Task: estimate the GAM result for a neutral O interstitial in Ga2Al3N5 (C2/m) (40-atom cell, from the pure elements) (remark: doubtful: it includes the strain energy of another functional's geometry).
Answer: formation energy 2.04 eV

Q: What does r2SCAN+rVV10 give for the neutral S vacancy (V<sub>S</sub>) (site 3 of 3) in Sc<sub>8</sub>P<sub>3</sub>S<sub>4</sub> (C2/m) (relative to the pure elements, supercell of 30 atoms) (remark: doubtful: it includes the strain energy of another functional's geometry)?
A: The formation energy is 4.90 eV.

Q: What does SOGGA give for the neutral Si vacancy (V<sub>Si</sub>) (site 1 of 2) in TaSi<sub>3</sub>C<sub>4</sub> (Amm2) (relative to the pure elements, supercell of 32 atoms) (remark: doubtful: it includes the strain energy of another functional's geometry)?
A: The formation energy is 3.54 eV.

Q: What does TM give for the neutral Si vacancy (V<sub>Si</sub>) in LiTaRuSi (F-43m) (relative to the pure elements, supercell of 32 atoms) (remark: doubtful: the cell isn't fully relaxed)?
A: The formation energy is 5.42 eV.

Task: estimate the PBEsol result for the neutral Lu vacancy (V<sub>Lu</sub>) in potassium lutetium tungstate (KLuW<sub>2</sub>O<sub>8</sub>) (C2/c) (relative to the pure elements, supercell of 48 atoms).
Answer: formation energy 14.76 eV

Task: estimate the rev-vdW-DF2 result for a neutral Te-on-Se antisite (Te<sub>Se</sub>) (site 1 of 3) in Pb<sub>6</sub>SSe<sub>3</sub>Te<sub>2</sub> (P4mm) (relative to the pure elements, supercell of 24 atoms) (remark: doubtful: it includes the strain energy of another functional's geometry).
Answer: formation energy 0.40 eV

Task: estimate the PBEsol result for the neutral Pt vacancy (V<sub>Pt</sub>) (next to 2 Mn, 8 Pt and 2 Y) in YMnPt<sub>6</sub> (P4/mmm) (relative to the pure elements, supercell of 32 atoms).
Answer: formation energy 1.82 eV

Q: What does PET-OMat-S (machine-learned potential) give for a neutral In interstitial (In<sub>i</sub>) in YRuIn<sub>3</sub> (Pm-3m) (relative to the pure elements, supercell of 30 atoms)?
A: The formation energy is 2.93 eV.

Task: estimate the PBEsol result for a neutral Sb interstitial (Sb<sub>i</sub>) in Ba<sub>4</sub>Sb<sub>3</sub> (I-43d) (28-atom supercell, Ba-rich conditions).
Answer: formation energy 2.37 eV

Q: What does HSE06 give for a neutral Sn-on-Fe antisite in Sc2FeSiSn (C2/m) (30-atom cell, from the pure elements) (remark: doubtful: it includes the strain energy of another functional's geometry)?
A: The formation energy is 1.21 eV.

Q: What does r2SCAN give for a neutral Al-on-Cu antisite (Al<sub>Cu</sub>) (next to 6 Al, 4 Cu and 2 Ni) in NiCu<sub>5</sub>Al<sub>4</sub> (Cm) (relative to the pure elements, supercell of 30 atoms)?
A: The formation energy is 0.14 eV.

Task: estimate the r2SCAN+D3(BJ) result for the neutral Sc vacancy (V<sub>Sc</sub>) (6-fold site) in Sc<sub>5</sub>CuS<sub>8</sub> (F-43m) (relative to the pure elements, supercell of 28 atoms).
Answer: formation energy 8.62 eV

Q: What does LDA give for the neutral Y vacancy (V<sub>Y</sub>) (14-fold site) in Y<sub>3</sub>AlN (Cmcm) (relative to the pure elements, supercell of 30 atoms) (remark: doubtful: it includes the strain energy of another functional's geometry)?
A: The formation energy is 3.32 eV.

Q: What does HSE06 give for the neutral As vacancy (V<sub>As</sub>) (site 4 of 8) in ordered In<sub>0.875</sub>Al<sub>0.125</sub>As (R3m) (relative to the pure elements, supercell of 48 atoms) (remark: doubtful: it includes the strain energy of another functional's geometry)?
A: The formation energy is 3.03 eV.

Q: What does LDA give for the neutral In vacancy (V<sub>In</sub>) (site 3 of 4) in In<sub>4</sub>Ga<sub>2</sub>PAs<sub>5</sub> (Pmm2) (relative to the pure elements, supercell of 24 atoms) (remark: doubtful: it includes the strain energy of another functional's geometry)?
A: The formation energy is 3.66 eV.

Task: estimate the HSE06 result for a neutral Ca-on-Al antisite in CaCu2Al (P63/mmc) (32-atom cell, from the pure elements) (remark: doubtful: it includes the strain energy of another functional's geometry).
Answer: formation energy 2.35 eV

Task: estimate the SevenNet-0 (machine-learned potential) result for the neutral Zr vacancy (V<sub>Zr</sub>) in Zr<sub>2</sub>Ti<sub>2</sub>CrN<sub>5</sub> (I4/mmm) (relative to the pure elements, supercell of 50 atoms).
Answer: formation energy 2.67 eV

Task: estimate the HSE06 result for the neutral O vacancy (V<sub>O</sub>) (next to 1 Ir) in La<sub>6</sub>IrO<sub>12</sub> (R-3) (relative to the pure elements, supercell of 38 atoms).
Answer: formation energy 2.32 eV

Task: estimate the HSE06 result for a neutral Mo vacancy (site 1 of 4) in Mo4C3 (R3m) (28-atom cell, Mo-rich) (remark: doubtful: it includes the strain energy of another functional's geometry).
Answer: formation energy 2.85 eV

Q: What does r2SCAN+D4 give for a neutral In vacancy in KInP (C2/m) (36-atom cell, from the pure elements) (remark: doubtful: it includes the strain energy of another functional's geometry)?
A: The formation energy is 2.78 eV.

Task: estimate the SCAN result for the neutral S vacancy (V<sub>S</sub>) (next to 1 Hf and 2 Ti) in ordered Hf<sub>0.5</sub>Ti<sub>0.5</sub>SSe (Pm) (relative to the pure elements, supercell of 24 atoms) (remark: doubtful: it includes the strain energy of another functional's geometry).
Answer: formation energy 2.61 eV

Q: What does SevenNet-0 (machine-learned potential) give for the neutral Mg vacancy (V<sub>Mg</sub>) (site 2 of 2) in Mg<sub>2</sub>AlBiO<sub>6</sub> (R3) (relative to the pure elements, supercell of 40 atoms)?
A: The formation energy is 7.09 eV.

Task: estimate the r2SCAN+rVV10 result for the neutral H interstitial (H<sub>i</sub>) in BaAu<sub>2</sub>O<sub>2</sub> (I4<sub>1</sub>/amd) (relative to the pure elements, supercell of 30 atoms) (remark: doubtful: it includes the strain energy of another functional's geometry).
Answer: formation energy 0.68 eV

Q: What does OFR2 give for a neutral H interstitial in HgZn4Se2Te3 (Cm) (30-atom cell, from the pure elements) (remark: doubtful: it includes the strain energy of another functional's geometry)?
A: The formation energy is 1.38 eV.

Task: estimate the r2SCAN+rVV10 result for the neutral Co vacancy (V<sub>Co</sub>) in Cr<sub>2</sub>CoB<sub>2</sub> (P4/mbm) (relative to the pure elements, supercell of 40 atoms).
Answer: formation energy 2.02 eV

Q: What does mBEEF give for a neutral Ru-on-Co antisite (Ru<sub>Co</sub>) in RuCoGaSi (F-43m) (relative to the pure elements, supercell of 32 atoms) (remark: doubtful: it includes the strain energy of another functional's geometry)?
A: The formation energy is -0.96 eV.

Q: What does r2SCAN give for the neutral P vacancy (V<sub>P</sub>) (site 2 of 4) in ordered In<sub>0.5</sub>Ga<sub>0.5</sub>P<sub>0.5</sub>As<sub>0.5</sub> (R3m) (relative to the pure elements, supercell of 48 atoms)?
A: The formation energy is 2.74 eV.

Task: estimate the MS-B86bl result for a neutral Au-on-Sc antisite (Au<sub>Sc</sub>) in ordered Mg<sub>1.5</sub>Zn<sub>0.5</sub>ScAu (P-4m2) (relative to the pure elements, supercell of 32 atoms) (remark: doubtful: it includes the strain energy of another functional's geometry).
Answer: formation energy 0.74 eV

Task: estimate the LDA result for a neutral P vacancy (site 1 of 5) in InGa6P5As2 (R3m) (42-atom cell, from the pure elements) (remark: doubtful: it includes the strain energy of another functional's geometry).
Answer: formation energy 3.56 eV

Task: estimate the r2SCAN+SOC result for a neutral Pt-on-Sn antisite (Pt<sub>Sn</sub>) in Pt<sub>7</sub>Sn (Fm-3m) (32-atom supercell, Pt-rich conditions) (remark: doubtful).
Answer: formation energy 0.19 eV

Task: estimate the MACE-MPA-0 (machine-learned potential) result for the neutral Ti vacancy (V<sub>Ti</sub>) (next to 2 C and 4 N) in CrTiCN (P-1) (relative to the pure elements, supercell of 32 atoms) (remark: doubtful).
Answer: formation energy 4.41 eV

Q: What does r2SCAN give for a neutral O interstitial in Cs2PbPdCl6 (Fm-3m) (40-atom cell, from the pure elements)?
A: The formation energy is 1.11 eV.